Computed values

the reaction Al(Me-amd)I* → Al(Me-amd)* + I* on Al-terminated Ni2Al3(10-11) (Me-amd: N,N'-dimethylacetamidinate) was studied in optB88-vdW//rev-vdW-DF2 (remark: the same calculation in rev-vdW-DF2 missed its lab check), where its E<sub>a</sub> from the adsorbed reactant equals 0.46 eV.